1. HfO2(001) (monoclinic, clean surface), O atom (bonded to O, and to O of the surface) of intact adsorbed O3, coverage 0.95 per nm²: r2SCAN on r2SCAN+rVV10 geometries (remark: the surface is metastable, as it has a lower form; at best metastable, as a reacted form is lower; a bond of the surface opens) Bader charge of O (ground state) -0.01 e
2. beta-Ga2O3 (C2/m), Al on Ga's site next to Li on Ga's site, charge -2, on the Ga site with 6 O at 1.94 to 2.07 Å: r2SCAN Bader charge of O (one atom 1.2 Å from the defect's centre) -1.44 e, Bader charge of O (one atom 1.5 Å from the defect's centre) -1.40 e, Bader charge of O (one atom 2.4 Å from the defect's centre) -1.39 e, Bader charge of O (one atom 2.5 Å from the defect's centre, the lower in value of 2 sorts there) -1.39 e, Bader charge of O (one atom 2.5 Å from the defect's centre, the higher in value of 2 sorts there) -1.29 e, Bader charge of O (one atom 2.6 Å from the defect's centre) -1.31 e